r2SCAN+D3(BJ) predicts that monoclinic NbHf2S5Te (Cm) has an average nearest-neighbor distance at the 6-coordinate Nb site of 2.594 Å.